Calculated properties

NH2/NH-terminated amorphous Si3N4 (4.3 NH2/nm², 4.3 NH/nm²), band of the Si-N stretch of NH bonded to two Si (mixed with the Si-N stretch of NH2 bonded to Si; one mode per cell) at the reacting site before the step N-H* + Hf(NMe2)4 → N-Hf(NMe2)3* + HNMe2, 1.2 nm² supercell by DFT-PBEsol (remark: not checked against measurements; one small patch, and a learned potential made the glass) -> infrared intensity (per cell, field normal to the surface) 1.5 km/mol
InAlP2:Se (space group P-4m2) with Se substituting 3.12% of P, [Se_P] = 6.8×10²⁰ cm⁻³, ordered-alloy model without spin-orbit coupling, periodic arrangement of neutral dopant atoms, undoped bulk r2SCAN cell dimensions by HSE06 on r²SCAN geometries (remark: this method missed its lab check) -> optical effective mass along c (undoped host with as many electrons in rigid bands) 0.353 m_e, optical effective mass perpendicular to c (undoped host with as many electrons in rigid bands) 0.482 m_e
m-phase HfO2 (P21/c) containing strontium at 3.12% and niobium at 6.25% of all cations, stress-free, Hf29Nb2SrO64 SQS supercell, one configuration by r²SCAN+rVV10 (remark: not checked against measurements) -> shortest edge of the pseudocubic cell 5.097 Å, middle edge of the pseudocubic cell 5.195 Å, longest edge of the pseudocubic cell 5.259 Å
protolysis reaction RuF5(g) + HN(CH3)2(g) → Ru(N(CH3)2)F4(g) + HF(g) by transition-state theory with Eckart tunneling on ωB97M-V//ωB97X-D3(BJ) (remark: this method missed its lab check on rates; in ωB97M-V at 300 °C it's limited by collisions, so only an upper bound; needs a change of spin, so may be far slower; overstated, as the saddle lies below the reactants) -> log10 of the reaction probability per collision (100 °C, quartet path, high-pressure limit) 0.0, log10 of the reaction probability per collision (200 °C, quartet path, high-pressure limit) 0.0, log10 of the reaction probability per collision (300 °C, quartet path, high-pressure limit) 0.0, log10 of the reaction probability per collision (400 °C, quartet path, high-pressure limit) 0.0
gas-phase reaction TiCl(OMe)3 → Ti(OMe)3 + Cl by a collision-limit estimate on CCSD(T)//PBE0-D3(BJ) (remark: not checked against measurements) -> log10 of an upper bound on the high-pressure rate constant in s⁻¹ (200 °C) -28.2, log10 of an upper bound on the high-pressure rate constant in s⁻¹ (300 °C) -20.1, log10 of an upper bound on the high-pressure rate constant in s⁻¹ (400 °C) -14.5
interstitially incorporated Sb in amorphous La2O3, q = +1, average of the lowest-energy sites of the cells by DFT-r2SCAN (remark: this method missed its lab check; a learned potential made the glass) -> distance from Sb to its nearest atom 2.01 Å
a-In–Ga–Zn–O with cation ratio In:Ga:Zn = 1:3:2, In atom (neighbours O at 2.10, 2.12, 2.15 and 2.21 Å; H at 1.80 Å; nearest metal Zn at 3.03 Å; 1.8 Å from the defect) at an O vacancy with one H 2.4 Å away (charge 0; as H on metal; the missing O was bonded to 2 In, 1 Ga and 1 Zn; the metals nearest to the vacant site are In at 2.0 Å, In at 2.1 Å, Ga at 2.2 Å, Zn at 2.5 Å and Zn at 3.6 Å) by HSE06 on r²SCAN geometries (remark: a learned potential made the glass; this form is never the stable one in HSE06) -> net s spin on the atom (in its PAW sphere) 0.003 electrons, net p spin on the atom (in its PAW sphere) 0.006 electrons, net d spin on the atom (in its PAW sphere) 0.001 electrons
NH2/H-terminated GaN(10-10) (one NH2 on each surface Ga, one H on each surface N), band of the bend of NH bonded to Ga and Hf (one mode per cell) at the reacting site after the step N-H* + HfCl4 → N-HfCl3* + HCl, 1.0 nm² supercell by rev-vdW-DF2 (remark: not checked against measurements; the product may have lower forms) -> infrared intensity (per cell, field normal to the surface) 29 km/mol
4H-SiC, hydrogen interstitial defect neighboring vanadium replacing silicon, polytype 4H, defect charge 0, total spin 1, occupying the quasicubic silicon lattice site, point group close to Cs by DFT-HSE06 -> net spin on all the C atoms 0.04 electrons, net spin on all the H atoms 0.08 electrons, net spin on all the Si atoms 0.10 electrons, net spin on all the V atoms 1.78 electrons
zb-AlN:Sr,Sn with Sr on 12.5% and Sn on 12.5% of cation sites, stress-free, Al36Sr6Sn6N48 SQS supercell, one configuration by r²SCAN+rVV10 -> effective coordination number of N 3.5, mean bond length of N 1.931 Å
gas-phase dissociation Sc(NH2)(OEt)2 → Sc(OEt)2 + NH2 by B2GP-PLYP-D3(BJ)//ωB97X-D3(BJ) (remark: not checked against measurements) -> bond dissociation energy at 0 K 4.23 eV
AlNi in #221, Pt randomly substituted for Ni, 25.0 defects per 100 lattice sites, i.e. 50% of the Ni sublattice by DFT-PBEsol -> density of states at the Fermi level 0.36 states/(eV atom)